PBEsol on r²SCAN geometries run on cubic nickel monoaluminide [Pm-3m], vacancy-assisted In migration, In substituting for Ni together with an Ni vacancy as the initial state, whose lowest-energy solute-vacancy complex places In on an Al site (remark: not checked against measurements; an upper bound; activation energies built on it missed their lab check) finished: migration barrier (in all three dimensions) = 2.63 eV, top of the highest hop in which the guest moves (above the lowest guest-vacancy pair) = 1.20 eV
r2SCAN meta-GGA run on diffusion of the pair of substitutional S and a vacancy on Cu sites along the (211) twin boundary in θ-CuAl2 (remark: not checked against measurements; the defect's lowest form includes an antisite, and might come apart; a path might leave an antisite behind; a lower path may exist) finished: migration barrier (along [01-1]) = 1.42 eV, migration barrier (in the plane, perpendicular to [01-1]) = 1.42 eV, migration barrier in the easiest direction minus the bulk's = 0.11 eV, migration barrier in the easiest direction minus the bulk's, plus the segregation energy = -0.69 eV
RPBE on r²SCAN geometries run on HfC [Fm-3m], Cd migration by the vacancy mechanism, on C's site, paired with a vacancy of C (remark: not checked against measurements; activation energies built on it missed their lab check) finished: migration barrier (in all three dimensions) = 3.57 eV, top of the highest hop in which the guest moves (above the lowest guest-vacancy pair) = 2.24 eV
PBEsol on r²SCAN geometries run on cubic titanium carbide [Fm-3m], vacancy-assisted Cd migration, occupying the C lattice site, associated with a missing C atom (remark: not checked against measurements; activation energies built on it missed their lab check) finished: migration barrier (in all three dimensions) = 3.10 eV, top of the highest hop in which the guest moves (above the lowest guest-vacancy pair) = 1.99 eV